Computed values

| crystal | space group | theory | net magnetic moment μ [μB/atom] |
|---|---|---|---|
| rhombohedral Ag6 Cu1 F12 V1 | R-3, No. 148 | PBE+U | 0.0 |